| Formula | Symmetry | Functional | Energy of formation [eV/atom] |
|---|---|---|---|
| triclinic C18H16N2S2 | P-1 | r2SCAN+rVV10 | 0.02 |
| PdSb2O6 | P-31m | r2SCAN meta-GGA | -1.22 |